Crystal; Space group; Method; Remark; Magnetic moment [μB per atom]
CaCoRhSi2; I-4m2; DFT (r2SCAN); -; 0.00
RbAg2Te2; I4/mmm; r²SCAN+rVV10; -; 0.00
Sr3Zn2Bi4; C2/m; r²SCAN+rVV10; -; 0.00
monoclinic CuO; C2/c; r²SCAN+U; -; 0.00
Ca5CrN5; C2/m; r²SCAN+rVV10; -; 0.00
Ni3O(OH)4; Pnma; r²SCANh; the magnetic order is undecided; 0.00
K4ZnBi2; R-3m; r²SCAN+rVV10; -; 0.00
Ca2ZnSi; P21/m; DFT (r2SCAN); -; 0.00
Ba3SnN; P63/mmc; hybrid DFT (HSE06); the magnetic order is undecided; 0.18
CdZn4Te5; I-4; DFT (r2SCAN); -; 0.00
SrTl2; P63/mmc; optB86b-vdW; -; 0.00
ZrTiIr; Imma; DFT (r2SCAN); -; 0.00
wurtzite GaP; -; r²SCAN+rVV10; -; 0.00
MgMn4O8; P-1; r²SCAN+U; -; 0.00
Ba3Ir; P63/mcm; DFT (r2SCAN); -; 0.00
MgBe2N2; P-3m1; r²SCANh; -; 0.00
TaSb3O8; P-1; DFT (r2SCAN); -; 0.00
Cr3Te2S2; C2/m; DFT (r2SCAN); -; 1.43
CrAlB; Cmcm; DFT (r2SCAN); -; 0.00
LaZr9O20; P1; DFT (r2SCAN); the magnetic order is undecided; 0.03
LaHfN2; R-3m; DFT (r2SCAN); -; 0.00
CsHgI3; C2/m; r²SCAN+rVV10; -; 0.00
Ag3AsS4; Pmn21; hybrid DFT (HSE06); -; 0.00
TaNb4Ge3; I4/mcm; DFT (r2SCAN); -; 0.00